1. Ru2NiSnSi2 (space group P4/mmm): SevenNet-l3i5 (machine-learned potential) (remark: doubtful: it relaxed to a cell whose proportions differ from the given one's by over 8%) elastic constant C11 299.5 GPa, elastic constant C12 153.6 GPa, elastic constant C13 132.3 GPa, elastic constant C33 251.1 GPa, elastic constant C44 -59.31 GPa